compound & space group & theory & remark & energy of mixing ΔE$_{mix}$ (reference states: AuIn$_{2}$ and CuIn$_{2}$, both in space group Fm$\bar{3}$m) [meV/atom] \\
\hline
In$_{8}$Au$_{3}$Cu & No. 221 & PBEsol & doubtful & -2.825 \\